crystal	space group	case	method	remark	result
Ni3PtFe3Mn (110)	P4mm	7.3 Å thick film	WC	-	N(E) within ~0.2 eV of EF 0.924 states/eV per atom; spin polarization near the Fermi level -55.08 %; maximum site-projected spin moment 4.145 Bohr magnetons
ZnNb2Hf2 (110)	I4/mmm	9.4 Å thick film	vdW-DF2	-	N(E) within ~0.2 eV of EF 1.009 states/eV per atom
MoPt2-type Pt2W (010)	-	7.9 Å thick film	r2SCAN	-	N(E) within ~0.2 eV of EF 0.858 states/eV per atom
Al2GaN2P	P3m1	-	r2SCAN	-	N(E) within ~0.2 eV of EF 0.059 states/eV per atom
CoLaGeN	P4/nmm	-	r2SCAN+rVV10	-	N(E) within ~0.2 eV of EF 0.458 states/eV per atom
PdRh5Y6 (010)	Cmmm	7.2 Å thick film	HSE06	doubtful	N(E) within ~0.2 eV of EF 0.458 states/eV per atom
Co5Ir (10-10)	P-62m	11.3 Å thick film	HSE06	-	N(E) within ~0.2 eV of EF 0.206 states/eV per atom; spin polarization near the Fermi level 12.69 %; maximum site-projected spin moment 2.173 Bohr magnetons
Zr3Pd2Al	P4/mmm	-	r2SCAN	-	N(E) within ~0.2 eV of EF 0.806 states/eV per atom
Ti3Zr2Ge4 (010)	P2_1/c	6.9 Å thick film	HSEsol	-	N(E) within ~0.2 eV of EF 0.566 states/eV per atom
Cr2WTa	Fm-3m	-	PBEsol	-	N(E) within ~0.2 eV of EF 0.587 states/eV per atom; ⟨vF⟩ 5.106 10⁵ m/s; GH 111.9 GPa; isotropic Young's modulus in the Voigt–Reuss–Hill (VRH) scheme 294.9 GPa; single-crystal elastic constant C11 483.6 GPa; single-crystal elastic constant C12 164.0 GPa
Ti2HfN2 (100)	Immm	9.3 Å thick film	r2SCAN+D3(BJ)-ATM+SOC	-	N(E) within ~0.2 eV of EF 0.592 states/eV per atom
ZnCu2PdY4	-	slab model of the (11-20) surface, ~7 Å slab cut parallel to {110} of the cubic parent structure, with Ag occupying the outermost Cu sites	PBEsol	-	N(E) within ~0.2 eV of EF 0.883 states/eV per atom
Ti4AuAsN2	P-6m2	(11-20) surface, 7.7 Å film	BEEF-vdW	-	N(E) within ~0.2 eV of EF 0.583 states/eV per atom
GaPtSi	P4/nmm	-	r2SCAN	-	N(E) within ~0.2 eV of EF 0.348 states/eV per atom
FeIrPt6	I4/mmm	(100) surface, 3.9 Å film	PBEsol+SOC	-	N(E) within ~0.2 eV of EF 1.479 states/eV per atom; maximum site-projected spin moment 3.073 Bohr magnetons; highest atom-resolved orbital moment mL in absolute value 0.075 Bohr magnetons
SnIn3	Pm-3m	-	PBEsol	doubtful	N(E) within ~0.2 eV of EF 0.391 states/eV per atom; ⟨vF⟩ 11.65 10⁵ m/s
IrTaSi (001)	Pnma	3.6 Å thick film	LDA	-	N(E) within ~0.2 eV of EF 1.037 states/eV per atom
MgZrAg	-	(110) film, about 12 Å thick (on the ordered crystal's own axes), with Cu for the outermost Ag	PBEsol	-	N(E) within ~0.2 eV of EF 0.733 states/eV per atom; spin polarization near the Fermi level -1.19 %; maximum site-projected spin moment 0.189 Bohr magnetons
InAu2SbBi2	-	slab model of the (11-20) surface, thickness ≈ 9 Å, indices referred to the ordered cell, Sn substituted for the outermost In	optB86b-vdW	-	N(E) within ~0.2 eV of EF 0.470 states/eV per atom
Ga2InAu4	-	slab model of the (10-11) surface, around 11 Å in thickness, indices relative to the ordered structure's axes	HSE06	-	N(E) within ~0.2 eV of EF 0.266 states/eV per atom
Nb3N2 (10-11)	R-3c	8.7 Å thick film	TM	-	N(E) within ~0.2 eV of EF 0.485 states/eV per atom
GaNbZr (100)	I4/mmm	5.7 Å thick film	r2SCAN	-	N(E) within ~0.2 eV of EF 1.191 states/eV per atom
PtVNb6 (100)	I4/mmm	4.6 Å thick film	r2SCAN	doubtful	N(E) within ~0.2 eV of EF 1.245 states/eV per atom
BiSc5Se4	Immm	-	HSEsol	-	N(E) within ~0.2 eV of EF 0.462 states/eV per atom